DFT results

Au in Fm3̄m, No. 225, free-standing [100] NW (diameter 1.56 nm), 45 atoms per unit cell, T = 300 K, transport along the wire axis | RPBE on rescaled r2SCAN geometries (remark: not checked against measurements) | ballistic conductance at E − EF = -0.2 eV: 19.3 G₀ | ballistic conductance at E − EF = -0.1 eV: 18.4 G₀ | ballistic conductance at E − EF = +0.1 eV: 20.4 G₀ | ballistic conductance at E − EF = +0.2 eV: 18.0 G₀